DFT results

Within r2SCAN ΔSCF, a Zn atom (neighbours O at 1.88, 1.91, 1.98 and 2.22 Å; nearest metal Zn at 2.93 Å; 3.91 Å from the defect) at interstitial H (charge +1; as a hydroxyl; nearest metals Zn at 2.5 Å, Ga at 2.5 Å, In at 2.6 Å, Zn at 2.6 Å and In at 2.9 Å) in amorphous InGaZnO4 (a-InGaZnO4) (remark: not checked against measurements; a learned potential made the glass; includes a lasting rearrangement of the glass; without the cell's charged background, about 0.2 eV higher per unit of positive charge) is found to have a Zn 2p core-level binding energy shift relative to the Zn average in the defect-free film of -0.05 eV.